Computed values

r2SCAN run on TaW4Mo3 (Cmmm), +1% uniaxial strain along [010] finished: density of states N(E) averaged over approximately EF ± 0.2 eV = 0.419 states/eV per atom, total energy per atom referenced to zero strain = 1.682 meV/atom, tension-positive uniaxial stress = 3.519 GPa